Simulation summary

Ti7WC4 in #160, neutral carbon self-interstitial (C(i)), 24-atom supercell / PBE / D(E) averaged from about 0.4 eV below to about 0.4 eV above E_F: 0.513 states/eV per atom
CoPt2NiSi4 in #6, copper substitutional on nickel (CuNi), 1 out of 4 / LDA / D(E) averaged from about 0.4 eV below to about 0.4 eV above E_F: 0.271 states/eV per atom
AgCu2Al3 in #10, neutral aluminum-site vacancy (VAl) (next to 4 Ag, 6 Al and 2 Cu), 36-atom supercell / WC / D(E) averaged from about 0.4 eV below to about 0.4 eV above E_F: 0.315 states/eV per atom
TaMoN2 in #174, niobium substitutional on tantalum (NbTa) (6-fold site), 16.7% Nb substitution / revPBE / D(E) averaged from about 0.4 eV below to about 0.4 eV above E_F: 0.513 states/eV per atom
C15 HfW2 in Fd-3m, neutral O interstitial, 24-atom cell / r²SCAN / D(E) averaged from about 0.4 eV below to about 0.4 eV above E_F: 0.417 states/eV per atom
Au2In3Sn in R3m, neutral Au-on-In antisite (site 1 of 3), 24-atom cell / PBE+D3 / D(E) averaged from about 0.4 eV below to about 0.4 eV above E_F: 0.337 states/eV per atom
RuRh3 in #221 / PBEsol / D(E) averaged from about 0.4 eV below to about 0.4 eV above E_F: 1.225 states/eV per atom / Hill shear modulus: 189.9 GPa / Young's modulus (Voigt–Reuss–Hill average): 473.0 GPa / alloy formation energy referenced to the Fm-3m phases of ruthenium and rhodium: 5.571 meV/atom / Poisson's ratio from the Hill-averaged bulk and shear moduli: 0.246 / polycrystalline P-wave velocity: 6.671 km/s
Hf2MoSiC4 in P3m1, Sb substituting for Hf (site 1 of 2), 1 in 8 / LDA (remark: doubtful) / D(E) averaged from about 0.4 eV below to about 0.4 eV above E_F: 0.437 states/eV per atom
ThRhAl in P-62m, Zn substituting for Al, 11.1% Zn / r²SCAN / D(E) averaged from about 0.4 eV below to about 0.4 eV above E_F: 0.632 states/eV per atom
Hf2Sn2Se4Te3S, free-standing 2D crystal / PBEsol / D(E) averaged from about 0.4 eV below to about 0.4 eV above E_F: 0.271 states/eV per atom
IrCuAl4 in #166, silver substitutional on iridium (AgIr), 1 out of 4 / PBE / D(E) averaged from about 0.4 eV below to about 0.4 eV above E_F: 0.378 states/eV per atom
MnPd2Li in #225, neutral palladium-site vacancy (VPd), 32-atom supercell / r²SCAN / D(E) averaged from about 0.4 eV below to about 0.4 eV above E_F: 0.248 states/eV per atom / spin polarization around the Fermi energy: -8.25 % / net spin magnetisation per cell: 36.74 μB / maximum local spin moment: 4.113 μB